Computed values

TaRuVO6 [P42nm, tetragonal] was studied in MACE-MPA-0 (machine-learned potential), where its polycrystalline shear modulus in the Voigt-Reuss-Hill approximation equals 75.59 GPa, its Hill-averaged Young's modulus equals 201.2 GPa, its elastic stiffness coefficient c11 equals 250.3 GPa, its elastic stiffness coefficient c12 equals 189.8 GPa, its elastic stiffness coefficient c13 equals 150.9 GPa and its elastic stiffness coefficient c33 equals 296.6 GPa.
SnTi2Sr3O9 [P-3m1, trigonal] was studied in SevenNet-l3i5 (machine-learned potential), where its polycrystalline shear modulus in the Voigt-Reuss-Hill approximation equals 92.43 GPa, its Hill-averaged Young's modulus equals 232.0 GPa, its elastic stiffness coefficient c11 equals 279.8 GPa, its elastic stiffness coefficient c12 equals 96.98 GPa, its elastic stiffness coefficient c13 equals 97.79 GPa and its elastic stiffness coefficient c33 equals 275.0 GPa.
In3P2Sb [I-4m2, tetragonal] was studied in PBEsol, where its polycrystalline shear modulus in the Voigt-Reuss-Hill approximation equals 26.45 GPa, its Hill-averaged Young's modulus equals 68.66 GPa, its elastic stiffness coefficient c11 equals 97.93 GPa, its elastic stiffness coefficient c12 equals 27.91 GPa, its elastic stiffness coefficient c13 equals 44.57 GPa and its elastic stiffness coefficient c33 equals 79.52 GPa.
Zn3HgTe4 [P3m1, trigonal] was studied in Stillinger-Weber (force field), where its polycrystalline shear modulus in the Voigt-Reuss-Hill approximation equals 18.53 GPa, its Hill-averaged Young's modulus equals 49.42 GPa, its elastic stiffness coefficient c11 equals 78.79 GPa, its elastic stiffness coefficient c12 equals 38.47 GPa, its elastic stiffness coefficient c13 equals 34.13 GPa and its elastic stiffness coefficient c33 equals 74.86 GPa.
K2H2S [I4/mmm, tetragonal] was studied in PET-OMAD-S (machine-learned potential), where its polycrystalline shear modulus in the Voigt-Reuss-Hill approximation equals 12.22 GPa, its Hill-averaged Young's modulus equals 31.10 GPa, its elastic stiffness coefficient c11 equals 46.00 GPa, its elastic stiffness coefficient c12 equals 18.05 GPa, its elastic stiffness coefficient c13 equals 9.93 GPa and its elastic stiffness coefficient c33 equals 38.96 GPa.
Within MACE-MPA-0 (machine-learned potential), Pt5Ti [Cmmm, orthorhombic] is found to have a polycrystalline shear modulus in the Voigt-Reuss-Hill approximation of 87.28 GPa, a Hill-averaged Young's modulus of 233.6 GPa, a Poisson's ratio (Voigt–Reuss–Hill average) of 0.338, a longitudinal wave velocity of the polycrystalline aggregate of 4.411 km/s, an aggregate shear-wave velocity VS of 2.181 km/s and a θD^el of 292.8 K.
Within PET-OMAD-S (machine-learned potential), CsCl-type InPd is found to have a polycrystalline shear modulus in the Voigt-Reuss-Hill approximation of 35.70 GPa, a Hill-averaged Young's modulus of 97.89 GPa, an elastic stiffness coefficient c11 of 149.7 GPa, an elastic stiffness coefficient c12 of 114.8 GPa, an elastic stiffness coefficient c44 of 57.46 GPa and a Poisson's ratio (Voigt–Reuss–Hill average) of 0.371.
Ag4Au3 [Immm, orthorhombic] was studied in MACE-MPA-0 (machine-learned potential), where its polycrystalline shear modulus in the Voigt-Reuss-Hill approximation equals 26.50 GPa, its Hill-averaged Young's modulus equals 73.02 GPa, its Poisson's ratio (Voigt–Reuss–Hill average) equals 0.378, its longitudinal wave velocity of the polycrystalline aggregate equals 3.163 km/s, its aggregate shear-wave velocity VS equals 1.401 km/s and its θD^el equals 179.8 K.
Within PET-OMat-S (machine-learned potential), Ni4CaGeP2 [P4/mmm, tetragonal] is found to have a polycrystalline shear modulus in the Voigt-Reuss-Hill approximation of 54.76 GPa, a Hill-averaged Young's modulus of 143.4 GPa, an elastic stiffness coefficient c11 of 219.3 GPa, an elastic stiffness coefficient c12 of 66.43 GPa, an elastic stiffness coefficient c13 of 91.52 GPa and an elastic stiffness coefficient c33 of 190.2 GPa.
Mo5Sc [Cmmm, orthorhombic] was studied in PET-MAD-S 1.6 (machine-learned potential), where its polycrystalline shear modulus in the Voigt-Reuss-Hill approximation equals 91.35 GPa, its Hill-averaged Young's modulus equals 234.2 GPa, its Poisson's ratio (Voigt–Reuss–Hill average) equals 0.282, its longitudinal wave velocity of the polycrystalline aggregate equals 5.803 km/s, its aggregate shear-wave velocity VS equals 3.197 km/s and its θD^el equals 418.8 K.
KLaBaF6 [P3] was studied in PET-MAD-S 1.6 (machine-learned potential) (remark: doubtful), where its polycrystalline shear modulus in the Voigt-Reuss-Hill approximation equals 28.58 GPa, its Hill-averaged Young's modulus equals 74.72 GPa, its elastic stiffness coefficient c11 equals 99.51 GPa, its elastic stiffness coefficient c12 equals 49.52 GPa, its elastic stiffness coefficient c13 equals 41.80 GPa and its elastic stiffness coefficient c33 equals 117.2 GPa.
Within PET-MAD-S 1.6 (machine-learned potential), CdScKF6 [P312, trigonal] is found to have a polycrystalline shear modulus in the Voigt-Reuss-Hill approximation of 15.34 GPa, a Hill-averaged Young's modulus of 40.31 GPa, an elastic stiffness coefficient c11 of 70.48 GPa, an elastic stiffness coefficient c12 of 43.76 GPa, an elastic stiffness coefficient c13 of 20.70 GPa and an elastic stiffness coefficient c33 of 39.84 GPa.
CdCs2GeS4 [I-4, tetragonal] was studied in MACE-MPA-0 (machine-learned potential), where its polycrystalline shear modulus in the Voigt-Reuss-Hill approximation equals 8.62 GPa, its Hill-averaged Young's modulus equals 22.96 GPa, its elastic stiffness coefficient c11 equals 49.17 GPa, its elastic stiffness coefficient c12 equals 21.18 GPa, its elastic stiffness coefficient c13 equals 15.26 GPa and its elastic stiffness coefficient c33 equals 22.10 GPa.
PbCaS2 [C2/m, monoclinic] was studied in PET-OMAD-S (machine-learned potential), where its polycrystalline shear modulus in the Voigt-Reuss-Hill approximation equals 31.93 GPa, its Hill-averaged Young's modulus equals 80.47 GPa, its Poisson's ratio (Voigt–Reuss–Hill average) equals 0.260, its longitudinal wave velocity of the polycrystalline aggregate equals 4.294 km/s, its aggregate shear-wave velocity VS equals 2.446 km/s and its θD^el equals 279.8 K.
Within PET-OMat-S (machine-learned potential), W3Ti2CN4 [P3m1, trigonal] is found to have a polycrystalline shear modulus in the Voigt-Reuss-Hill approximation of 202.3 GPa, a Hill-averaged Young's modulus of 500.4 GPa, an elastic stiffness coefficient c11 of 602.1 GPa, an elastic stiffness coefficient c12 of 169.0 GPa, an elastic stiffness coefficient c13 of 152.3 GPa and an elastic stiffness coefficient c33 of 702.1 GPa.
AlRuZr [P-62m, hexagonal] was studied in PET-OMat-S (machine-learned potential), where its polycrystalline shear modulus in the Voigt-Reuss-Hill approximation equals 50.82 GPa, its Hill-averaged Young's modulus equals 136.8 GPa, its elastic stiffness coefficient c11 equals 204.3 GPa, its elastic stiffness coefficient c12 equals 127.0 GPa, its elastic stiffness coefficient c13 equals 116.9 GPa and its elastic stiffness coefficient c33 equals 199.7 GPa.
Within PET-OMAD-S (machine-learned potential), HgZn3SSe2Te [Pmm2, orthorhombic] is found to have a polycrystalline shear modulus in the Voigt-Reuss-Hill approximation of 22.96 GPa, a Hill-averaged Young's modulus of 60.82 GPa, a highest Γ-point phonon frequency of the simulation cell of 306.0 cm^-1, an energy of mixing ΔE_mix (reference states: Hg4SSe2Te and Zn4SSe2Te, both in space group Pmm2) of 12.87 meV atom⁻¹, a Poisson's ratio (Voigt–Reuss–Hill average) of 0.324 and a longitudinal wave velocity of the polycrystalline aggregate of 3.807 km/s.
Within PET-OMat-S (machine-learned potential), HgLi2Br2I2 [P1, triclinic] is found to have a polycrystalline shear modulus in the Voigt-Reuss-Hill approximation of 5.46 GPa, a Hill-averaged Young's modulus of 14.14 GPa, a Poisson's ratio (Voigt–Reuss–Hill average) of 0.294, a longitudinal wave velocity of the polycrystalline aggregate of 2.095 km/s, an aggregate shear-wave velocity VS of 1.131 km/s and a θD^el of 115.0 K.
Within PBEsol, PbSn2SiO8 [Cmmm, orthorhombic] is found to have a polycrystalline shear modulus in the Voigt-Reuss-Hill approximation of 90.22 GPa, a Hill-averaged Young's modulus of 234.2 GPa, a Poisson's ratio (Voigt–Reuss–Hill average) of 0.298, a longitudinal wave velocity of the polycrystalline aggregate of 6.564 km/s and an aggregate shear-wave velocity VS of 3.521 km/s.
Hf4C2SiSn [P-6m2, hexagonal] was studied in PET-OMAD-S (machine-learned potential), where its polycrystalline shear modulus in the Voigt-Reuss-Hill approximation equals 87.67 GPa, its Hill-averaged Young's modulus equals 219.1 GPa, its elastic stiffness coefficient c11 equals 245.5 GPa, its elastic stiffness coefficient c12 equals 84.17 GPa, its elastic stiffness coefficient c13 equals 99.39 GPa and its elastic stiffness coefficient c33 equals 255.9 GPa.
Zr4SeS [P-6m2] was studied in PBEsol, where its polycrystalline shear modulus in the Voigt-Reuss-Hill approximation equals 61.21 GPa, its Hill-averaged Young's modulus equals 157.3 GPa, its elastic stiffness coefficient c11 equals 172.8 GPa, its elastic stiffness coefficient c12 equals 81.11 GPa, its elastic stiffness coefficient c13 equals 88.61 GPa and its elastic stiffness coefficient c33 equals 255.7 GPa.
Within MACE-MPA-0 (machine-learned potential), ZnIrLaY [F-43m, cubic] is found to have a polycrystalline shear modulus in the Voigt-Reuss-Hill approximation of 25.43 GPa, a Hill-averaged Young's modulus of 69.29 GPa, an elastic stiffness coefficient c11 of 123.8 GPa, an elastic stiffness coefficient c12 of 63.89 GPa, an elastic stiffness coefficient c44 of 22.80 GPa and a Poisson's ratio (Voigt–Reuss–Hill average) of 0.362.
Within MACE-MPA-0 (machine-learned potential), NaSr2AcSe4 [P2/m] is found to have a polycrystalline shear modulus in the Voigt-Reuss-Hill approximation of 24.93 GPa, a Hill-averaged Young's modulus of 61.95 GPa, a highest Γ-point phonon frequency of the simulation cell of 165.6 cm^-1, a Poisson's ratio (Voigt–Reuss–Hill average) of 0.243, a longitudinal wave velocity of the polycrystalline aggregate of 3.846 km/s and an aggregate shear-wave velocity VS of 2.242 km/s.
Pb2HgCl4 [C2/m, monoclinic] was studied in PET-OMAD-S (machine-learned potential), where its polycrystalline shear modulus in the Voigt-Reuss-Hill approximation equals 3.52 GPa, its Hill-averaged Young's modulus equals 9.29 GPa, its Poisson's ratio (Voigt–Reuss–Hill average) equals 0.318, its longitudinal wave velocity of the polycrystalline aggregate equals 1.606 km/s, its aggregate shear-wave velocity VS equals 0.829 km/s and its θD^el equals 84.48 K.
Within PET-MAD-S 1.6 (machine-learned potential), LaScV2O8 [I-4m2] is found to have a polycrystalline shear modulus in the Voigt-Reuss-Hill approximation of 42.34 GPa, a Hill-averaged Young's modulus of 113.6 GPa, a highest Γ-point phonon frequency of the simulation cell of 897.1 cm^-1, an energy of mixing ΔE_mix (reference states: LaVO4 and ScVO4, both in space group I41/amd) of 58.57 meV atom⁻¹, a Poisson's ratio (Voigt–Reuss–Hill average) of 0.341 and a longitudinal wave velocity of the polycrystalline aggregate of 6.428 km/s.
ZrY2N3 [I4/mmm, tetragonal] was studied in PET-OMAD-S (machine-learned potential), where its polycrystalline shear modulus in the Voigt-Reuss-Hill approximation equals 140.7 GPa, its Hill-averaged Young's modulus equals 341.6 GPa, its elastic stiffness coefficient c11 equals 373.1 GPa, its elastic stiffness coefficient c12 equals 132.2 GPa, its elastic stiffness coefficient c13 equals 89.95 GPa and its elastic stiffness coefficient c33 equals 420.5 GPa.
Within PET-OMAD-S (machine-learned potential), antifluorite sodium oxide is found to have a polycrystalline shear modulus in the Voigt-Reuss-Hill approximation of 29.85 GPa, a Hill-averaged Young's modulus of 74.45 GPa, an elastic stiffness coefficient c11 of 105.7 GPa, an elastic stiffness coefficient c12 of 20.82 GPa, an elastic stiffness coefficient c44 of 23.51 GPa and a Poisson's ratio (Voigt–Reuss–Hill average) of 0.247.
FeBa2SbO6 [Fm-3m, cubic] was studied in PBEsol (remark: not the ground state), where its polycrystalline shear modulus in the Voigt-Reuss-Hill approximation equals 82.79 GPa, its Hill-averaged Young's modulus equals 210.0 GPa, its elastic stiffness coefficient c11 equals 231.2 GPa, its elastic stiffness coefficient c12 equals 111.1 GPa, its elastic stiffness coefficient c44 equals 102.7 GPa and its largest atomic spin magnetic moment equals 3.872 μ_B.
Ga2BaS2Se2 [Cccm, orthorhombic] was studied in PET-OMAD-S (machine-learned potential), where its polycrystalline shear modulus in the Voigt-Reuss-Hill approximation equals 17.44 GPa, its Hill-averaged Young's modulus equals 43.96 GPa, its Poisson's ratio (Voigt–Reuss–Hill average) equals 0.261, its longitudinal wave velocity of the polycrystalline aggregate equals 3.491 km/s, its aggregate shear-wave velocity VS equals 1.987 km/s and its θD^el equals 219.7 K.
Ag3Te2 [P-3m1, trigonal] was studied in PET-OMAD-S (machine-learned potential), where its polycrystalline shear modulus in the Voigt-Reuss-Hill approximation equals 8.52 GPa, its Hill-averaged Young's modulus equals 24.42 GPa, its elastic stiffness coefficient c11 equals 70.56 GPa, its elastic stiffness coefficient c12 equals 60.90 GPa, its elastic stiffness coefficient c13 equals 54.12 GPa and its elastic stiffness coefficient c33 equals 76.04 GPa.
Mo2Ta [Cmcm, orthorhombic] was studied in EAM (force field), where its polycrystalline shear modulus in the Voigt-Reuss-Hill approximation equals 100.5 GPa, its Hill-averaged Young's modulus equals 264.1 GPa, its Poisson's ratio (Voigt–Reuss–Hill average) equals 0.314, its longitudinal wave velocity of the polycrystalline aggregate equals 5.414 km/s, its aggregate shear-wave velocity VS equals 2.819 km/s and its θD^el equals 370.2 K.
Within PET-OMat-S (machine-learned potential), Mg2Ge3 [Pnnm, orthorhombic] is found to have a polycrystalline shear modulus in the Voigt-Reuss-Hill approximation of 7.32 GPa, a Hill-averaged Young's modulus of 20.94 GPa, a Poisson's ratio (Voigt–Reuss–Hill average) of 0.430, a longitudinal wave velocity of the polycrystalline aggregate of 3.779 km/s, an aggregate shear-wave velocity VS of 1.326 km/s and a θD^el of 162.0 K.